Simulation summary

| Compound | Space group | Method | Result |
|---|---|---|---|
| FeRhSn₄ | I422 | r2SCAN | electrons per atom (filled shells, Sn 5p) 2.5; band centre from the Fermi level (filled shells, Sn 5p) -3.88 eV |
| Au₆ZnBi | P4/mmm | r2SCAN | electrons per atom (filled shells, Au 5d) 9.8; band centre from the Fermi level (filled shells, Au 5d) -4.47 eV; electrons per atom (filled shells, Zn 3d) 10; band centre from the Fermi level (filled shells, Zn 3d) -7.81 eV; electrons per atom (filled shells, Bi 6s) 1.9; band centre from the Fermi level (filled shells, Bi 6s) -11.02 eV |
| (NH₄)₃Zr₂(SO₄)F₉·2H₂O | C2/m | r²SCAN+rVV10 | electrons per atom (filled shells, S 3p) 1.2; band centre from the valence band top (filled shells, S 3p) -5.50 eV; electrons per atom (filled shells, O 2p) 4.9; band centre from the valence band top (filled shells, O 2p) -2.85 eV; electrons per atom (filled shells, F 2p) 5.6; band centre from the valence band top (filled shells, F 2p) -3.43 eV |
| NdCuSb₂ | P4/nmm | r2SCAN | electrons per atom (filled shells, Sb 5p) 3.6; band centre from the Fermi level (filled shells, Sb 5p) -3.00 eV |
| C4H7AsO2S2 | Fdd2 | r²SCAN+rVV10 | electrons per atom (filled shells, As 4p) 2.3; band centre from the valence band top (filled shells, As 4p) -3.48 eV; electrons per atom (filled shells, O 2p) 4.7; band centre from the valence band top (filled shells, O 2p) -4.14 eV; electrons per atom (filled shells, S 3p) 4.2; band centre from the valence band top (filled shells, S 3p) -2.14 eV |
| Ca₅C₂Se | Cm | r2SCAN | electrons per atom (filled shells, C 2p) 3.4; electrons per atom (filled shells, Se 4p) 5.4; band centre from the Fermi level (filled shells, Se 4p) -3.72 eV |
| Rb3ThPu2S6 | C2/m | r²SCAN+rVV10 | electrons per atom (filled shells, Rb 4p) 6.0; band centre from the Fermi level (filled shells, Rb 4p) -12.67 eV; electrons per atom (filled shells, Th 6d) 2.3; electrons per atom (filled shells, Th 5f) 0.6; band centre from the Fermi level (filled shells, Th 5f) -3.46 eV; electrons per atom (filled shells, Pu 6d) 1.8 |
| La₂N₂Te | C2/c | r2SCAN | electrons per atom (filled shells, Te 5s) 1.6; band centre from the valence band top (filled shells, Te 5s) -11.00 eV; electrons per atom (filled shells, Te 5p) 4.5; band centre from the valence band top (filled shells, Te 5p) -2.59 eV |